Within DFT (r2SCAN), Ca2HgTl in Fm-3m is found to have a ΔEf of -0.57 eV atom⁻¹.